compound & space group & method & solar-weighted absorptance of a 200 nm layer from dynamical mean-field theory [%] & α_DMFT(λ = 633 nm) [per μm] & reflectivity at 633 nm (DMFT) [%] \\
\hline
Br2 Ni5 O12 Se4 & P-1, #2 & r2SCAN+DMFT at 600 K with no U on the anions & 0.1 & 0.0 & 12 \\